Calculated properties

HSE predicts that orthorhombic Sn2PbCaO6 (Pmm2, #25) has a calculated smallest direct gap of 3.977 eV.